Li4In2GaSb (R-3m, #166); PBEsol; density: 5.059 g/cm³; ⟨dNN⟩: 2.812 Å; a: 4.681 Å; cell length c: 23.29 Å; average nearest-neighbor distance at the 8-coordinate Sb site: 2.870 Å